First-principles data

DFT-LDA run on AlBN2 (P3m1), at 2 GPa finished: calculated band gap = 4.1 eV
r²SCAN+D3(BJ)+SOC run on Ba5SSe4 (Immm), +1.6% uniaxial strain along [010] finished: calculated band gap = 2.3 eV